Simulation summary

Within an optimally tuned hybrid (PBE-based), LiBeAs in P4/nmm is found to have a tuned short-range exact-exchange admixture of 26.8 % and a spread Ω of the Wannier function used in the optimal tuning of 3.17 Å². lead monosulfide in C2/m was studied in an optimally tuned hybrid (PBE-based), where its tuned short-range exact-exchange admixture equals 24.4 % and its spread Ω of the Wannier function used in the optimal tuning equals 3.74 Å².